DFT results

Within DFT-r2SCAN, RbTlAl2O4 (Pbca) is found to have a total magnetic moment per atom of 0.00 μB per atom. ScSbSe (P4/nmm) was studied in DFT-r2SCAN, where its theoretical density equals 5.58 g/cm^3, its energy above the lowest-energy combination of other phases equals 104 meV per atom, its cohesive energy equals 4.27 eV atom⁻¹ and its Fermi-level density of states equals 0.40 per eV per atom. Within r2SCAN+U, La2Cu2O5 (Pbam) is found to have a theoretical density of 7.10 g/cm^3 and an energy above the lowest-energy combination of other phases of 17 meV per atom. Within DFT-HSE06, TlYTe4 (I4/mcm) is found to have a calculated minimum direct band gap of 1.67 eV. LiMgV4N6 (P6322) (double counting: following, bands: r2scan, kelvin: 600, wavelength: 5000) was studied in r2SCAN+DMFT at 600 K with no U on the anions, paramagnetic, from the conductivity under 0.5 eV, where its DMFT plasma energy from the partial conductivity sum rule with a cutoff of 0.5 eV equals 2.65 eV. Within r2SCAN+rVV10, Reuss's bound at 300 K, cubic aluminum antimonide is found to have a r2SCAN-calculated K_Reuss at room temperature of 56.3 GPa. Measurements on AlSb (F-43m) find a bulk modulus of 56 GPa. Within DFT-r2SCAN, the A15 Ta3Sb (110) surface is found to have a work function of 4.26 eV. Within the Bethe-Salpeter equation for an X-ray absorption spectrum (on r2SCAN's bands), OF2 (Imm2) is found to have a X-ray absorption cross section at the first maximum of the fluorine K edge from the Bethe–Salpeter equation of 5.39 Mb. the YTe2 (211) surface (P4/nmm) was studied in r2SCAN+rVV10, where its surface energy per unit area equals 0.53 J/m². AcC2 (I4/mmm) was studied in DFT-r2SCAN, where its theoretical density equals 7.30 g/cm^3, its cohesive energy equals 6.51 eV atom⁻¹ and its Fermi-level density of states equals 0.32 per eV per atom. CdZnSi2As4 (I-4) was studied in DFT-r2SCAN, where its total magnetic moment per atom equals 0.00 μB per atom. Within r2SCAN+rVV10, the (100) surface of Cs3AsTe3 (P213) is found to have an ionization potential (IP) of 3.81 eV. Within G0W0 with spin-orbit coupling, NaCdSb (Pbca) is found to have a calculated E_gap of 0.20 eV. Cu2ZnSnTe2Se2 (C2) was studied in r2SCAN+rVV10, where its shear elastic modulus equals 25 GPa and its elastic modulus equals 66 GPa. TiV2O7 (R-3) was studied in a learned potential, harmonic, on a structure that the potential relaxed and DFT didn't, where its minimum optical mode frequency at Γ from a machine-learning force field (MLFF, imaginary modes negative) equals -68 cm^-1, its highest Γ-point phonon frequency without LO-TO splitting (machine-learning potential) equals 1071 cm^-1, its frequency of the most unstable phonon mode with a machine-learned interatomic potential (negative, or 0 if all modes are stable) equals -68 cm^-1 and its MLIP maximum phonon frequency equals 1071 cm^-1. Within DFT-PBEsol, the Sc2GaGeO2 (101) surface (P-4m2) is found to have a surface energy per unit area of 0.97 J/m². Sn3W2O9 (P-1) was studied in TASK, where its calculated difference between the minimum direct gap and the fundamental gap with the TASK functional equals 0.11 eV. ZnAl4S7 (C2) (temperature: 300) was studied in Boltzmann equation in PET-MAD, on a structure that the potential relaxed and DFT didn't, where its ratio of coherences' conductivity κ_C to total lattice thermal conductivity at room temperature (Boltzmann equation, machine-learned force field) equals 1.14 %, its four-phonon scattering fraction for heat-carrying phonons at room temperature (BTE, MLIP) equals 5.0 %, its phonon MFP at 50% of cumulative κ_L at room temperature from the Boltzmann transport equation with an MLIP equals 135.3 nm, its lattice contribution to the a-axis thermal conductivity at room temperature (MLFF + BTE) equals 11.84 W/mK, its phononic thermal conductivity κ_ph parallel to the crystallographic b axis at room temperature from the BTE with a machine learning potential (MLP) equals 9.58 W/mK and its κ_L,c(300 K) from MLIP + phonon BTE equals 10.60 W/mK. Within DFT-r2SCAN, Be2TeO5 (C2/c) is found to have a theoretical density of 4.80 g/cm^3, an energy above the lowest-energy combination of other phases of 137 meV per atom and a cohesive energy of 4.87 eV atom⁻¹. Within r2SCAN+rVV10, CsAu3Ga4 (P4/mmm) is found to have a largest plasma energy ħω_p along any direction of 6.23 eV and a range of the plasma energy ħω_p over all directions (highest minus lowest) of 4.24 eV. Within DFT-r2SCAN, the Zr3SnO8 (103) surface (I-42m) is found to have a surface energy per unit area of 1.63 J/m². Within r2SCAN+rVV10, HgAu2O4 (I41/a) is found to have a cell volume per atom of 13.0 Å3/atom. BiAuO2 (C2/c) was studied in Meep, on r2SCAN with the gap of HSE06, where its ER of the wire-grid polarizer (WGP) at 248 nm equals 32.5 dB and its wire grid polarizer transmission (248 nm) equals 43 %. Within r2SCAN+rVV10, CaHgPo2 (R-3m) is found to have a formation enthalpy of -0.65 eV atom⁻¹. NaBaI2Br (Pnma) (temperature: 300) was studied in Boltzmann equation in PET-MAD, on a structure that the potential relaxed and DFT didn't, where its ratio of coherences' conductivity κ_C to total lattice thermal conductivity at room temperature (Boltzmann equation, machine-learned force field) equals 22.00 %, its four-phonon scattering fraction for heat-carrying phonons at room temperature (BTE, MLIP) equals 12.0 %, its phonon MFP at 50% of cumulative κ_L at room temperature from the Boltzmann transport equation with an MLIP equals 9.6 nm, its lattice contribution to the a-axis thermal conductivity at room temperature (MLFF + BTE) equals 0.58 W/mK, its phononic thermal conductivity κ_ph parallel to the crystallographic b axis at room temperature from the BTE with a machine learning potential (MLP) equals 0.60 W/mK and its κ_L,c(300 K) from MLIP + phonon BTE equals 0.48 W/mK. the TaPd2Pt (116) surface (I4/mmm) was studied in DFT-r2SCAN, where its surface energy per unit area equals 2.22 J/m². Within r2SCAN+U, CsNiO2 (Cmce) is found to have a bulk modulus K of 33 GPa. Within r2SCAN+rVV10, K2CaHgBiAs (Pmc21) is found to have a theoretical density of 5.62 g/cm^3, a cohesive energy of 2.39 eV atom⁻¹ and a Fermi-level density of states of 0.002 per eV per atom. CaHf3B8 (P6/mmm) (spin-orbit: if heavy) was studied in Ziman's formula (on r2SCAN's electron-phonon coupling, with PBEsol's spin-orbit correction), where its phonon-limited TCR at room temperature (r2SCAN, including any SOC correction) equals 0.529 % per K. K2Zn3Sn2Sb6 (I-4) was studied in DFT-r2SCAN, where its κ_L along a at room temperature (BTE, r2SCAN) equals 0.79 W/mK, its κ_lat,b (300 K, BTE, r2SCAN) equals 0.79 W/mK, its lattice thermal conductivity along [001] at room temperature obtained by solving the BTE with r2SCAN force constants equals 0.65 W/mK, its phonon mean free path at 50% cumulative lattice thermal conductivity at room temperature (BTE, r2SCAN) equals 45.8 nm, its κ_L (avg., isotopically pure, 300 K, r2SCAN-BTE) equals 0.74 W/mK and its Γ_4ph/Γ_total of heat-carrying phonons at room temperature (r2SCAN, BTE) equals 10.2 %. the 6H-gallium arsenide (10-10) surface was studied in r2SCAN+rVV10, where its surface energy per unit area equals 0.92 J/m². As measured, GaAs (zinc-blende, F-43m) has a surface energy of 0.86 J/m² ((110) face). Within DFT-r2SCAN, the Nb6IrSi (120) surface (Pmna) is found to have a surface energy per unit area of 2.55 J/m².